Simulation summary

With r2SCAN, we obtain for the Si–Mg complex (Si_Ga–Mg_Ga) in Ga1 N1 (charge 0, C1 symmetry, local vibrational mode: the 3rd highest of 9, mainly a stretch of N-Si) (remark: may lie within the host's longitudinal optical band) an isotopic shift Δν in the harmonic approximation (³⁰Si relative to ²⁸Si at the Si atom of the defect) of -4.5 1/cm and a Δω_harm (¹⁴N → ¹⁵N at an N site 1.79 Å from the defect Si) of -13.9 1/cm. Calculations on Si on Y's site in cubic Y2O3 (Ia-3) (charge +2, C1 but nearly C2 symmetry, local vibrational mode: the highest of 4, mainly a stretch of O-Si) with r2SCAN (remark: its lab check passed, but had no case like this) yield an isotopic shift Δν in the harmonic approximation (³⁰Si relative to ²⁸Si at the Si atom of the defect) of -10.7 1/cm and a harmonic isotopic shift on replacing ¹⁶O with ¹⁸O at a site 1.68 Å from the defect's Si of -14.2 1/cm.